Task: estimate the DFT-r2SCAN result for monoclinic LiY (C2/m).
Answer: calculated density 2.91 g cm⁻³, signed distance to the hull of all other phases (positive above) 22 meV atom⁻¹, energy of cohesion 2.83 eV/atom and N(E_F) 0.67 per eV per atom